DFT results

formula & symmetry & system & theory & remark & result \\
\hline
monoclinic Hf$_2$ZrTiPt$_4$S$_{16}$ & C2/m & - & HSE06+D3 & - & density 6.034 g/cm³; mean distance to the nearest neighbour 2.416 Å; lattice constant a 16.40 Å; lattice constant b 7.112 Å; lattice constant c 11.77 Å; β of the conventional cell 134.2 ° \\
trigonal titanium vanadium silicide Ti$_9$VSi$_6$ & P312 & - & HSE12s & - & density of states within about 0.4 eV of the Fermi level 0.406 states/eV per atom \\
monoclinic W$_5$Mo$_7$ intermetallic & P2/m & neutral Mo-site vacancy (V$_\text{Mo}$) (site 3 of 4), 24-atom cell, Mo-rich & PET-OMat-S (machine-learned potential) & - & defect formation energy 3.14 eV \\
monoclinic lithium niobium iron oxide Li$_4$NbFe$_3$O$_{12}$ & P2 & neutral Fe-on-Li antisite defect (Fe$_\text{Li}$) (site 4 of 4), 40-atom cell & HISS & not the ground state & theoretical widest gap near the Fermi level 1.060 eV; theoretical gap between filled and empty levels 1.060 eV; net spin moment of the cell 23 μB; largest spin moment on one atom 4.152 μB \\
trigonal CaGeSeO$_6$ & P312 & (11$\bar{2}$0) slab, 4.9 Å film & HSE06 & - & mean distance to the nearest neighbour 1.761 Å; distance between the film's outermost nuclei 4.160 Å; shortest distance between two atoms 1.624 Å \\
Cd4HgS2Se3 & R3m & (11-20) surface, 4.2 Å film & BLYP & doubtful: it includes the strain energy of another functional's geometry & surface energy 0.16 J/m2 \\
α-BaCu$_2$S$_2$ & - & neutral Ba-site vacancy (V$_\text{Ba}$), 40-atom cell & r2SCAN & - & mean outward shift of the defect site's first shell of neighbours -0.126 Å; largest shift of a host atom 0.873 Å \\
orthorhombic PbCd$_3$Se$_2$Te$_2$ & Amm2 & (010) slab, 10.1 Å film & MS-PBEl & doubtful: it includes the strain energy of another functional's geometry & surface energy 0.09 J/m2 \\
orthorhombic CaYRhGa intermetallic & Amm2 & (010) slab, 4.0 Å film & PBEsol & - & work function 2.82 eV \\
triclinic ordered Sn$_{0.25}$Ge$_{0.75}$ & P$\bar{1}$ & substitutional Pb impurity at the Sn site (Pb$_\text{Sn}$) (next to 2 Ge and 2 Sn), 1 in 8 & PBEsol & - & lattice constant a 4.139 Å; lattice constant b 7.240 Å; lattice constant c 14.58 Å; mean distance from the doped site to its 4 nearest neighbours 2.775 Å; change in volume per atom 0.595 % \\
tetragonal Hf$_4$NiSn intermetallic & P4/mcc & - & SevenNet-0 (machine-learned potential) & - & elastic constant C44 20.01 GPa; Poisson's ratio (Hill average) 0.414; longitudinal speed of sound in a polycrystal 3.346 km/s; transverse speed of sound in a polycrystal 1.285 km/s; elastic Debye temperature 158.5 K \\
orthorhombic Fe$_5$Zn intermetallic & Cmmm & (010) slab, 17.8 Å film & PBEsol & - & net moment 1.92 μB/atom \\
triclinic MnFe$_5$Pt$_2$Ni$_8$ intermetallic & P1 & - & HSE06 & - & density of states within about 0.4 eV of the Fermi level 0.323 states/eV per atom; spin polarisation near the Fermi level -35.17 %; largest spin moment on one atom 3.876 μB \\
antiferrodistortive strontium titanate & - & substitutional Ir impurity at the Sr site (Ir$_\text{Sr}$), 1 in 8 & N12 & - & net spin moment of the cell 3.001 μB; largest spin moment on one atom 2.180 μB \\
monoclinic yttrium iron carbide Y$_2$FeC$_2$ & C2/m & (001) slab, 11.3 Å film & r2SCAN+rVV10 & - & density of states within about 0.2 eV of the Fermi level 0.497 states/eV per atom; spin polarisation near the Fermi level 5.55 %; largest spin moment on one atom 1.514 μB \\
tetragonal strontium calcium titanium oxide SrCaTi$_2$O$_6$ & I$\bar{4}$2m & (100) slab, 5.4 Å film & PBEsol & - & surface energy 0.92 J/m2 \\
monoclinic magnesium vanadium oxide Mg$_5$VO$_6$ & C2/m & - & PBEsol & - & shear modulus (Hill average) 118.8 GPa; Young's modulus (Hill average) 287.4 GPa; largest spin moment on one atom 2.287 μB; Poisson's ratio (Hill average) 0.209; longitudinal speed of sound in a polycrystal 9.053 km/s; transverse speed of sound in a polycrystal 5.489 km/s \\
Sr3Bi2S4Te2 & R-3m & neutral S vacancy (next to 6 Sr), 33-atom cell & r2SCAN+D3(BJ) & - & mean outward shift of the defect site's first shell of neighbours 0.013 Å; largest shift of a host atom 0.018 Å \\
orthorhombic strontium tin telluride SrSn$_2$Te$_3$ & Pmc2$_1$ & neutral Sn-site vacancy (V$_\text{Sn}$) (6-fold site), 24-atom cell & r2SCAN & - & mean outward shift of the defect site's first shell of neighbours 0.058 Å; largest shift of a host atom 0.315 Å \\
SrTe3 & P-421m & - & LDA & doubtful: it includes the strain energy of another functional's geometry & energy of formation -0.83 eV/atom \\
tetragonal InBi (indium bismuthide) & P4/nmm & (101) slab, 6.9 Å film & SevenNet-l3i5 (machine-learned potential) & - & surface energy 0.22 J/m2 \\
rhombohedral MgLa$_2$SiO$_6$ & R$\bar{3}$ & substitutional Cu impurity at the Mg site (Cu$_\text{Mg}$), 1 in 7 & PBEsol & - & substitution energy 5.44 eV \\
orthorhombic CuGeNO & Pmc2$_1$ & (010) slab, 20.2 Å film & PBEsol & - & theoretical smallest direct gap 0.930 eV \\
hexagonal Ta$_2$Mo$_5$C$_3$N$_4$ & P$\bar{6}$m2 & - & PBEsol & - & density of states within about 0.4 eV of the Fermi level 0.408 states/eV per atom \\